initially bare α-quartz SiO2(0001), closed by siloxane bridges, after adsorbing 0.7 HF per nm² (1.44 nm² cell) was studied in r²SCAN+rVV10 (remark: a rebuilt layer, which a real surface needn't reach), where its change in vacuum level on surface modification, aligned to the potential in the slab interior equals -0.02 eV. initially clean amorphous HfO2 with 5.0 O atoms per nm² replaced by S (in-plane supercell area: 1.20 nm2) was studied in rev-vdW-DF2//r²SCAN+rVV10 (remark: a rebuilt layer, which a real surface needn't reach; one patch of a glass that a learned potential made), where its change in vacuum level on surface modification, aligned to the potential in the slab interior equals 0.82 eV. Within HSE06//r²SCAN+rVV10, a rearranged form of amorphous InGaZnO4 with OH, after replacing 1.7 OH per nm² by F (1.16 nm² cell) (remark: one patch of a glass that a learned potential made) is found to have a change in vacuum level on surface modification, aligned to the potential in the slab interior of 0.55 eV. Within r²SCAN+rVV10, initially clean Si(100)-p(2×2) with buckled dimers after adsorption of 0.8 HCl molecules per nm² (in-plane supercell area: 1.18 nm2) (remark: this method missed its lab check on level shifts) is found to have a change in vacuum level on surface modification, aligned to the potential in the slab interior of 0.07 eV. Within HSE06//r²SCAN+rVV10, fluorine-modified β-Si3N4(10-10), obtained from the clean surface by replacing 1.5 N/nm² with 3 F apiece (in-plane supercell area: 1.32 nm2) (remark: a rebuilt layer, which a real surface needn't reach) is found to have a change in vacuum level on surface modification, aligned to the potential in the slab interior of 0.43 eV. Within rev-vdW-DF2//r²SCAN+rVV10, HF-adsorbed fluorinated m-ZrO2(-111) (rearranged, with surface F, 3.0 HF/nm²) (in-plane supercell area: 1.33 nm2) (remark: a rebuilt layer, which a real surface needn't reach) is found to have a change in vacuum level on surface modification, aligned to the potential in the slab interior of -0.07 eV. Within HSE06//r²SCAN+rVV10, 2D MoS2 (one monolayer thick) after uptake of 5.7 H atoms per nm² (in-plane supercell area: 1.40 nm2) (remark: this coverage is unstable against its neighbours, or a lower structure was missed) is found to have a change in vacuum level on surface modification, aligned to the potential in the slab interior of -0.44 eV. initially bare diamond(100), with symmetric dimers (2×1), after adsorbing 19.8 H per nm² (1.01 nm² cell) was studied in HSE06//r²SCAN+rVV10 (remark: a rebuilt layer, which a real surface needn't reach; r2SCAN+rVV10 missed its lab check on level shifts; r2SCAN+rVV10's magnetism here may be an artefact), where its change in vacuum level on surface modification, aligned to the potential in the slab interior equals -2.81 eV. initially bare Si0.5Ge0.5(100), with buckled dimers (p(2×2)), after adsorbing 9.8 F per nm² (1.23 nm² cell) was studied in RPBE//r²SCAN+rVV10 (remark: a rebuilt layer, which a real surface needn't reach; one random arrangement of the alloy; r2SCAN+rVV10 missed its lab check on level shifts), where its change in vacuum level on surface modification, aligned to the potential in the slab interior equals 0.90 eV. Within r²SCAN+rVV10, initially bare anatase TiO2(101), after adsorbing 3.4 HBr per nm² (1.16 nm² cell) is found to have a change in vacuum level on surface modification, aligned to the potential in the slab interior of 0.75 eV. initially bare C-type (bixbyite) In2O3(111) after HBr adsorption to a surface coverage of 1.7 per square nanometer (in-plane supercell area: 1.78 nm2) was studied in r²SCAN+rVV10, where its change in vacuum level on surface modification, aligned to the potential in the slab interior equals -0.05 eV. fluorinated α-Al2O3(0001), with 15.3 bridging F per nm², after replacing 0.7 O per nm² by 2 F each (1.37 nm² cell) was studied in HSE06//r²SCAN+rVV10 (remark: a rebuilt layer, which a real surface needn't reach), where its change in vacuum level on surface modification, aligned to the potential in the slab interior equals -0.01 eV. a reconstructed, initially bare β-Ga2O3(010) surface with 0.7 HCl/nm² adsorbed (in-plane supercell area: 1.37 nm2) was studied in HSE06//r²SCAN+rVV10 (remark: a rebuilt layer, which a real surface needn't reach), where its change in vacuum level on surface modification, aligned to the potential in the slab interior equals -0.22 eV. AlN(10-10), with one OH on each top Al and one H on each top N, after replacing 6.5 OH per nm² by Cl (in-plane supercell area: 0.93 nm2) was studied in rev-vdW-DF2//r²SCAN+rVV10 (remark: the starting surface has a lower form), where its change in vacuum level on surface modification, aligned to the potential in the slab interior equals 1.50 eV. Within rev-vdW-DF2//r²SCAN+rVV10, initially bare bixbyite Y2O3(111), after adsorbing 0.5 HCl per nm² (1.94 nm² cell) is found to have a change in vacuum level on surface modification, aligned to the potential in the slab interior of 0.04 eV. the (0001) surface of GaN, three quarters of its topmost gallium atoms capped by OH and the remainder by H2O, after exchanging 2.9 OH per square nanometer for chlorine (in-plane supercell area: 1.05 nm2) was studied in rev-vdW-DF2//r²SCAN+rVV10 (remark: the polar slab has an unscreened field; the starting surface has a lower form), where its change in vacuum level on surface modification, aligned to the potential in the slab interior equals 0.39 eV.